Calculated properties

the bond-breaking step RuO₄* → RuO₃* + O* on oxygen-precovered ruthenium (0001), 5.9 O nm⁻² (slab cell with a surface area of 1.02 nm²) was studied in harmonic transition-state theory on RPBE//rev-vdW-DF2 (remark: a bond is so stretched that an adsorbate may be little more than its pieces; an adsorbed state may be short-lived; a ligand has nearly left the adsorbed molecule; no saddle was found on the path; may be too fast, as any rise to the separated fragments isn't counted), where its log10(k_1/s⁻¹), forward step, T = 200 °C equals 13.0, its log10(k_1/s⁻¹), forward step, T = 300 °C equals 13.1 and its log10(k_1/s⁻¹), forward step, T = 400 °C equals 13.1. TiI4 adsorbed on amorphous SiO₂ with 4.1 OH per 100 Å² of surface (in-plane cell area 1.45 nm²) was studied in r2SCAN+rVV10 (remark: one patch of a glass that a learned potential made; the slab has a lower form), where its shortest Ti–O distance between the molecule and the surface (Ti in the molecule, O in the surface) equals 2.20 Å, its largest Ti-I bond stretch on adsorption equals 7 % and its sum of the Bader net atomic charges over the adsorbed molecule equals -0.02 e. Within PBEsol ΔSCF on r2SCAN geometries, a complex of hydrogen in an interstitial position and a substitutional gallium impurity at the silicon site in zinc-blende Si₀.₅Ge₀.₅ (an ordered alloy, charge 0, atom: Ga with 1 H at 1.70 Å and 3 Ge at 2.39 to 2.41 Å, part of the defect) (remark: such values missed their lab check, which had only other elements; one k-point can split like atoms by about 0.3 eV) is found to have a Ga 2p core-level shift with respect to Ga_Si in the -1 charge state of 0.76 eV. Within r2SCAN+rVV10, Mo(CO)6 adsorbed on NiAl(110) (clean surface) (in-plane cell area 0.92 nm²) (remark: not checked against measurements) is found to have a molecular adsorption energy, E(surface + molecule) − E(surface) − E(molecule) of -0.91 eV. Interstitial Li in 3C-SiC (F-43m) (in the lowest form on its migration path) was studied in r²SCAN (remark: not checked against measurements), where its relaxation volume in charge state +1 with the Fermi level at the valence band maximum equals 4.9 Å^3 and its relaxation volume for q = +1, E_F at the CBM equals 4.5 Å^3. Within rev-vdW-DF2//r2SCAN+rVV10, the reaction Hf(NMe2)* + F* + Ga(NMe2)3(g) → Hf(NMe2)2* + GaF(NMe2)2(g) at a top Hf atom (originally bonded to 5 F and 1 O) on am-HfO₂ with 6.7 F per nm² of surface (1.19 nm² slab cell) (remark: not checked against measurements; one patch of a glass that a learned potential made; the surface is metastable, as it has a lower form) is found to have an energy of reaction for ligand uptake of 0.04 eV. Within r2SCAN+rVV10, hexagonal wurtzite ZnO ((0001) film, ε_xx = ε_yy = 0%) (remark: not checked against measurements) is found to have a stiffened longitudinal acoustic velocity along c of 6.50 km/s. Within PBEsol ΔSCF on r2SCAN+rVV10 geometries, a Cl atom (bonded to Ti of the surface) of reacted Si(nPr)Cl3 (split into C3H7Cl2Si (on Ti) and Cl (on Ti)) on pristine TiN (100) facet (0.86 nm⁻² coverage) (remark: not checked against measurements; other products may be lower) is found to have a core-level Cl 2p3/2 binding-energy shift (relative to Cl bonded to Si in gaseous Si(nPr)Cl3, after adding the adsorbate-free surface's work function) of -5.17 eV. Within harmonic transition-state theory on r2SCAN+rVV10//rev-vdW-DF2, the reaction Ta(NH2)F* + H* → Ta(NH2)* + HF* on N-terminated ε-TaN(10-11) (remark: the same calculation in rev-vdW-DF2 missed its lab check on barriers; freeing the products takes more than this barrier; a much lower path may exist; a reactant or product has no intact minimum) is found to have a log10 of the forward rate constant in site⁻¹ s⁻¹ at 200 °C and unit coverages of -24.2, a log10 of the forward rate constant in site⁻¹ s⁻¹ at 300 °C and unit coverages of -17.5 and a log10 of the forward rate constant in site⁻¹ s⁻¹ at 400 °C and unit coverages of -12.8. Within r2SCAN+rVV10//rev-vdW-DF2, HN(CH3)2 adsorbed on Si-terminated tetragonal MoSi2(112) (remark: the same calculation in rev-vdW-DF2 missed its lab check) is found to have a ΔE_ads (negative for stable adsorption) of -1.57 eV and an E_f [CH₄(g)/NH₃(g)/H₂(g) reference] of 0.54 eV. Within PBEsol on HSE06 geometries, a vacancy of Y in cubic Y2O3 (Ia-3) (charge 0, spin 1/2, on the Y site with 6 O at a mean 2.28 Å, about C2 symmetry, nucleus: Y with 6 O at 2.19 to 2.61 Å, 2.61 Å from the atom with the most spin, mean of 2 alike) is found to have a spin density integrated over the atom's Voronoi cell of -0.001 electrons. Within HSE06 (partly with r2SCAN force constants) + T-matrix and Boltzmann transport, a substitutional indium dopant in diamond cubic Si (defect charge -1, carrier-phonon scattering not included) (remark: the same calculation in r2SCAN missed its lab check on dopants that give free carriers) is found to have a phononic thermal conductivity at 300 K with 1 × 10¹⁷ defects per cubic centimeter of 173 W m⁻¹ K⁻¹, a lattice thermal conductivity at 300 K for a defect concentration of 1 × 10¹⁸ cm⁻³ of 166 W m⁻¹ K⁻¹, a κ_L at 300 K with 1 × 10¹⁹ defects/cm³ of 138 W m⁻¹ K⁻¹, a κ_L at 300 K with 1 × 10²⁰ defects/cm³ of 76.1 W m⁻¹ K⁻¹ and a κ_ph (T = 300 K, n_def = 1 × 10²¹ cm⁻³) of 26.2 W m⁻¹ K⁻¹. An O atom (bonded to 2 In, 1 Ga and 1 Zn at 1.92 to 2.18 Å) in amorphous InGaZnO4 of low density (5.53 g/cm³) (defect-free, quenched sample 2) was studied in r2SCAN with semicore states (remark: such values missed their lab check; a learned potential made the glass), where its ¹⁷O quadrupole coupling constant (C_Q) equals -2.42 MHz. Within harmonic transition-state theory on RPBE//rev-vdW-DF2, the reaction Co(PF3)4* → Co(PF3)3* + PF3* on Al/Co-terminated CoAl(110) is found to have a log10(k_1/s⁻¹), forward step, T = 200 °C of 13.0, a log10(k_1/s⁻¹), forward step, T = 300 °C of 13.1, a log10(k_1/s⁻¹), forward step, T = 400 °C of 13.1 and a log10 of the reverse rate constant in s⁻¹ at 300 °C, per site at unit coverages of -5.7. the gas-phase dissociative ionization e⁻ + SnMe2(CF3) → SnMe2 + CF3⁺ + 2 e⁻ was studied in r2SCAN-D4//ωB97X-D3(BJ) (remark: not checked against measurements), where its thermochemical onset at 0 K equals 10.81 eV. SiCl on Mo(110) (slab cell with a surface area of 1.12 nm²) was studied in rev-vdW-DF2 (remark: lies above a mixture of thinner and denser layers in rev-vdW-DF2), where its mean formation energy per adsorbate at 11.6 per nm², referenced to SiH₄(g), HCl(g) and H₂(g) equals -1.72 eV.